- double perovskite La2NiRuO6, (010)-oriented surface, film thickness 5.6 Å: HISS (remark: doubtful: the run may have ended in a false, metastable or unconverged electronic or spin state) largest local magnetic moment (spin contribution) 1.712 μB
- BaTi5O11 in P2_1/c, neutral vacancy on the Ba sublattice (V(Ba)), 68-atom supercell: LAK largest local magnetic moment (spin contribution) 0.695 μB
- cubic perovskite CsMnCl3: r²SCAN largest local magnetic moment (spin contribution) 4.455 μB
- In7As2Sb5 in P1, neutral Sb interstitial (Sb(i)), 42-atom supercell: HSE12s largest local magnetic moment (spin contribution) 0.254 μB